Calculated properties

Compound  Case  Functional  Remark  Average ICOHP of the H-Si bonds for added H coordinated to 1 Si [eV]  avg. H-Si bond order from ICOBI, added H on 1 Si
Si(111), each top Si atom capped by one H, after adsorption of 3.5 H nm⁻²  periodic surface cell, 1.15 nm² in area  r2SCAN+rVV10  a rebuilt layer, which a real surface needn't reach; from a provisional projection  -6.05  0.91